DFT results

Within r²SCAN, an O atom (bonded to 3 In; 3.17 Å from the defect) at interstitial H (charge +1; as a hydroxyl; nearest metals In at 2.6 Å, In at 2.7 Å, In at 3.1 Å, In at 3.3 Å and In at 3.4 Å) in a-In2O3 (remark: such values missed their lab check; a learned potential made the glass; includes a lasting rearrangement of the glass; the sign means little, as η is near 1) is found to have a NQCC C_Q for ¹⁷O of 3.82 MHz and a quadrupolar asymmetry parameter ηQ of 0.96.